{"compound": "tetragonal Pt2Cu5Ni", "space_group": "I4/mmm, No. 139", "system": "-1% biaxial strain parallel to (100)", "method": "DFT (r2SCAN)", "lowest optical phonon at the zone centre (negative if imaginary) [cm⁻¹]": 66.74}
{"compound": "tetragonal BaRuAs", "space_group": "P4/nmm, No. 129", "method": "DFT (PBEsol)", "lowest optical phonon at the zone centre (negative if imaginary) [cm⁻¹]": 64.76}
{"compound": "hexagonal LiRh", "space_group": "P-6m2, No. 187", "method": "DFT (r2SCAN)", "lowest optical phonon at the zone centre (negative if imaginary) [cm⁻¹]": 178.0, "resistivity from phonons at 300 K (in the basal plane) [μΩ cm]": 6.312, "resistivity from phonons at 300 K (along c) [μΩ cm]": 755.2, "electron-phonon coupling constant λ": 0.339, "electrons' mean free path at 300 K [nm]": 10.85}
{"compound": "trigonal Sn2S3Te", "space_group": "P-3m1, No. 164", "method": "SevenNet-0+D3(BJ) (machine-learned potential)", "lowest optical phonon at the zone centre (negative if imaginary) [cm⁻¹]": 45.96}